Crystal; Symmetry; System; Functional; net unpaired spin on all aluminum atoms combined [electrons]; net unpaired spin on all calcium atoms combined [electrons]; net unpaired spin on all hafnium atoms combined [electrons]; net unpaired spin on all oxygen atoms combined [electrons]
α-Al2O3; No. 167; hafnium substituting for aluminum paired with calcium substituting for aluminum, charge state +1, total spin 1/2, approximate point group C1; DD-PBE0 on HSE06 geometries; -0.02; 0.01; 0.00; 1.00